At the hybrid DFT (HSE06) level, Mg₁₁MnB₄N₁₂ [Amm2] (two solute atoms far from each other) shows a theoretical largest eigenvalue gap in the neighborhood of the Fermi level of 1.364 eV, a theoretical gap between the highest occupied and lowest unoccupied levels of 1.364 eV, a total spin magnetic moment of the cell of 10 μB and a maximum local spin moment of 4.093 μB.